Computed values

PBEsol+DMFT at 600 K with a fixed double counting, paramagnetic run on orthorhombic Bi2InPd8 [Immm] finished: paramagnetic DMFT band gap = 0.0 eV, mass renormalisation factor within DMFT = 1.00, γ per formula unit (DMFT) = 8.7 mJ/(mol K²), highest DMFT-calculated instantaneous local moment along the quantization axis = 0.67 μB, DMFT long-time local moment along one axis in the paramagnetic state, maximum over sites = 0.00 μB
PBEsol+DMFT at 600 K, paramagnetic run on monoclinic CuAgO2 [C2/m], double counting: following, bands: pbesol, kelvin: 600 finished: paramagnetic DMFT band gap = 0.0 eV, mass renormalisation factor within DMFT = 1.25, γ per formula unit (DMFT) = 8.4 mJ/(mol K²), DMFT long-time local moment along one axis in the paramagnetic state, maximum over sites = 0.17 μB, highest DMFT-calculated instantaneous local moment along the quantization axis = 0.79 μB
r2SCAN+DMFT at 600 K with a fixed double counting, paramagnetic run on LiCo2Ge [Fm-3m], double counting: fixed, bands: r2scan, kelvin: 600 finished: paramagnetic DMFT band gap = 0.0 eV, mass renormalisation factor within DMFT = 1.40, γ per formula unit (DMFT) = 4.9 mJ/(mol K²), DMFT long-time local moment along one axis in the paramagnetic state, maximum over sites = 0.10 μB, highest DMFT-calculated instantaneous local moment along the quantization axis = 1.35 μB
r2SCAN+DMFT at 600 K with a fixed double counting, paramagnetic run on Ti7Mn8Sn5 [I-4m2] finished: paramagnetic DMFT band gap = 0.0 eV, DMFT instantaneous local magnetic moment = 2.74 μB
PBEsol+DMFT at 600 K with a fixed double counting, paramagnetic run on hexagonal VNb4N5 [P6_3/mmc], double counting: fixed, bands: pbesol, kelvin: 600 finished: paramagnetic DMFT band gap = 0.0 eV, mass renormalisation factor within DMFT = 2.46, γ per formula unit (DMFT) = 34.4 mJ/(mol K²), DMFT long-time local moment along one axis in the paramagnetic state, maximum over sites = 1.46 μB, highest DMFT-calculated instantaneous local moment along the quantization axis = 2.14 μB
PBEsol+DMFT at 600 K with a fixed double counting, paramagnetic run on TiFeSb [F-43m], double counting: fixed, bands: pbesol, kelvin: 600 finished: paramagnetic DMFT band gap = 0.0 eV, mass renormalisation factor within DMFT = 1.98, γ per formula unit (DMFT) = 38.6 mJ/(mol K²), DMFT long-time local moment along one axis in the paramagnetic state, maximum over sites = 0.97 μB, highest DMFT-calculated instantaneous local moment along the quantization axis = 1.88 μB
PBEsol+DMFT at 600 K with a fixed double counting, paramagnetic run on trigonal Ru2Co [P-3m1], double counting: fixed, bands: pbesol, kelvin: 600 finished: paramagnetic DMFT band gap = 0.0 eV, mass renormalisation factor within DMFT = 1.84, γ per formula unit (DMFT) = 19.4 mJ/(mol K²), DMFT long-time local moment along one axis in the paramagnetic state, maximum over sites = 0.70 μB, highest DMFT-calculated instantaneous local moment along the quantization axis = 1.63 μB
PBEsol+DMFT at 600 K with a fixed double counting, paramagnetic run on monoclinic Cr3S4, double counting: fixed, bands: pbesol, kelvin: 600 finished: paramagnetic DMFT band gap = 0.0 eV, DMFT long-time local moment along one axis in the paramagnetic state, maximum over sites = 3.61 μB, highest DMFT-calculated instantaneous local moment along the quantization axis = 3.79 μB
PBEsol+DMFT at 600 K with a fixed double counting, paramagnetic run on tetragonal CoLaC [P4_2/mmc], double counting: fixed, bands: pbesol, kelvin: 600 finished: paramagnetic DMFT band gap = 0.0 eV, mass renormalisation factor within DMFT = 2.50, γ per formula unit (DMFT) = 23.0 mJ/(mol K²), DMFT long-time local moment along one axis in the paramagnetic state, maximum over sites = 0.80 μB, highest DMFT-calculated instantaneous local moment along the quantization axis = 1.57 μB
PBEsol+DMFT at 600 K with a fixed double counting, paramagnetic run on tetragonal ZnPd2CoFeV3 [P4mm], double counting: fixed, bands: pbesol, kelvin: 600 finished: paramagnetic DMFT band gap = 0.0 eV, mass renormalisation factor within DMFT = 1.79, γ per formula unit (DMFT) = 42.7 mJ/(mol K²), DMFT long-time local moment along one axis in the paramagnetic state, maximum over sites = 0.75 μB, highest DMFT-calculated instantaneous local moment along the quantization axis = 2.09 μB
r2SCAN+DMFT at 600 K with a fixed double counting, paramagnetic run on orthorhombic Mn4WNb7Ge2 [Pmm2], double counting: fixed, bands: r2scan, kelvin: 600 finished: paramagnetic DMFT band gap = 0.0 eV, mass renormalisation factor within DMFT = 1.50, γ per formula unit (DMFT) = 34.9 mJ/(mol K²), DMFT long-time local moment along one axis in the paramagnetic state, maximum over sites = 0.76 μB, highest DMFT-calculated instantaneous local moment along the quantization axis = 2.15 μB
r2SCAN+DMFT at 600 K with a fixed double counting, paramagnetic run on monoclinic Pt2Pd2Mn [C2/m], double counting: fixed, bands: r2scan, kelvin: 600 finished: paramagnetic DMFT band gap = 0.0 eV, DMFT long-time local moment along one axis in the paramagnetic state, maximum over sites = 4.01 μB, highest DMFT-calculated instantaneous local moment along the quantization axis = 4.11 μB